| compound | symmetry | system | theory | volume [Å³/atom] |
|---|---|---|---|---|
| rhombohedral Sc2NiSbO6 | R3 | - | r2SCAN+U+rVV10 | 12.3 |
| trigonal Al3Mo2 | P-3m1 | non-spin-polarized | DFT-r2SCAN | 17.8 |
| triclinic NbYO3 | P-1 | - | DFT-r2SCAN | 12.9 |
| trigonal HfIn2GeTe6 | P3 | - | DFT-r2SCAN | 34.1 |
| orthorhombic Sc2Ca2O5 | Pnnm | - | DFT-r2SCAN | 12.2 |
| tetragonal GaIr2Fe6Ge3 | I-4m2 | - | DFT-r2SCAN | 12.8 |
| monoclinic RuNi3Sb3 | P2_1/c | - | r2SCAN+rVV10 | 16.2 |
| CsFeO2 | C2 | - | r2SCAN+U | 24.6 |
| Sr7Sc6TiO18 | R-3 | - | DFT-r2SCAN | 14.2 |
| orthorhombic TiGaIn3Fe6MnO18 | Pnn2 | - | r2SCAN+U | 11.3 |
| orthorhombic CuLuO3 | Cmc2_1 | - | r2SCAN+U | 11.8 |
| HfRu2Te6 | P21/c | - | r2SCAN+rVV10 | 25.3 |